Simulation summary

Np2TaRh9 in P-3m1
functional: DFT-r2SCAN
remark: doubtful
energy of mixing from NpRh3 and TaRh3 in the Pm-3m structure: -9.557 meV/atom